saddle-point geometry for N migrating into the ferromagnetic Co(0001) surface, weakest-bound atom of a 10.5 atoms/nm² N adlayer (5 per supercell), between its preferred adsorption site and its preferred subsurface site in the top 2.15 Å, others still adsorbed by rev-vdW-DF2 => lower frequency of the two N modes orthogonal to the reaction coordinate in a rigid host 733 1/cm, higher of the two N vibrational frequencies perpendicular to the path (host atoms fixed) 883 1/cm
transition state of nitrogen in-diffusion at the (111) surface of molybdenum, N loading 5.8 atoms/nm² (3 per cell), one atom—the most weakly bound—between its preferred sites ≤ 2.15 Å and 2.15–4.3 Å deep, rest of the layer on the surface by rev-vdW-DF2 => lower frequency of the two N modes orthogonal to the reaction coordinate in a rigid host 544 1/cm, higher of the two N vibrational frequencies perpendicular to the path (host atoms fixed) 658 1/cm
the transition state for diffusion of N into the Ru(10-11) surface, 1.5 N atoms/nm², between its most stable site on the surface and that up to 2.15 Å deep by rev-vdW-DF2 => lower frequency of the two N modes orthogonal to the reaction coordinate in a rigid host 442 1/cm, higher of the two N vibrational frequencies perpendicular to the path (host atoms fixed) 757 1/cm
N penetration TS at TaSi₂(101̄2) (Si-terminated), weakest-bound atom of a 4.9 atoms/nm² N adlayer (5 per supercell), between its preferred adsorption site and its preferred subsurface site in the top 2.15 Å, others still adsorbed by rev-vdW-DF2 => lower frequency of the two N modes orthogonal to the reaction coordinate in a rigid host 293 1/cm, higher of the two N vibrational frequencies perpendicular to the path (host atoms fixed) 879 1/cm
N adsorbed on Co/Si-terminated CoSi(100), 10.3 N/nm² adlayer (8 per cell), weakest-bound atom in its most stable position, in the presence of the other adatoms by rev-vdW-DF2 (remark: metastable, as a structure with another adatom moved lies over 1 eV lower) => vibrational wavenumber of N in the frozen host (lowest of its three modes) 364 1/cm, wavenumber ν̃ of the second highest of three localised nitrogen vibrations in a static lattice 434 1/cm, vibrational wavenumber of N in the frozen host (highest of its three modes) 795 1/cm
the transition state for diffusion of N into the Ni/Si-terminated NiSi(010) surface, axes b < a < c, 1.7 N atoms/nm², between its most stable site on the surface and that up to 2.15 Å deep by rev-vdW-DF2 (remark: a whole plane shifted sideways, so it may depend on the slab's size) => lower frequency of the two N modes orthogonal to the reaction coordinate in a rigid host 405 1/cm, higher of the two N vibrational frequencies perpendicular to the path (host atoms fixed) 703 1/cm